Simulation summary

Calculations on the reaction SiH3CH3* → CH3* + SiH3* on Si-terminated tetragonal MoSi2(112) precovered with 6.5 Br per nm² (surface cell area 1.24 nm²) with r2SCAN+rVV10//rev-vdW-DF2 (remark: the same calculation in rev-vdW-DF2 missed its lab check on clean surfaces' barriers; the surface itself rearranges; the layer has a lower arrangement that the search missed; the layer rearranges into a higher form than its reference, and a lower one may exist) yield an activation barrier from the adsorbed reactant of 2.46 eV.
With ωB97X-D3(BJ), we obtain for the reactant complex of the gas-phase silylation Cu(iPr-amd) + SiH2Cl2 → Cu(SiHCl2) + HiPr-amd (singlet; HiPr-amd: N,N'-diisopropylacetamidine, iPr-amd: N,N'-diisopropylacetamidinate) a Cu-N distance (bond that the reaction breaks) of 1.97 Å, a Cu-N Mayer bond order (bond that the reaction breaks) of 1.06, a H-Si distance (bond that the reaction breaks) of 1.63 Å, a H-Si Mayer bond order (bond that the reaction breaks) of 0.47, a Cu-Si distance (bond that the reaction forms) of 2.29 Å and a Cu-Si Mayer bond order (bond that the reaction forms) of 0.61.
With r2SCAN, we obtain for cubic ZnS (F-43m) with Al on 3.12% of the Zn sites (8.0×10²⁰ cm⁻³) (periodic array of neutral dopants, at the undoped r2SCAN lattice, no spin-orbit coupling) (remark: the same calculation in HSE06 missed its lab check) a rise of the absorption edge (undoped host with as many electrons in rigid bands) of 1.116 eV, an optical effective mass (undoped host with as many electrons in rigid bands) of 0.455 m_e and a unscreened plasma energy (undoped host with as many electrons in rigid bands) of 1.56 eV.
With r2SCAN+rVV10 on rescaled r2SCAN geometries, we obtain for Cl trapped at a vacancy in Au (Fm-3m) (Cl next to 12 Au, including the vacancy's formation, Cl taken from Cl2 gas) (remark: not checked against measurements) a solution energy (without zero-point energy) of 0.86 eV and a solution energy (with zero-point energy from r2SCAN) of 0.86 eV.